First-principles data

Cu(100), with half a layer of Cl in fourfold hollows (c(2×2)), reaction Cl* + MoO2Cl2 → MoO2Cl3* (bound by one of its O in the place of that Cl), 1.01 nm² cell by r2SCAN+rVV10 (remark: the product is barely a minimum) => length of the new Mo-Cl bond in the product 2.33 Å, length of the new O-Cu bond in the product 2.10 Å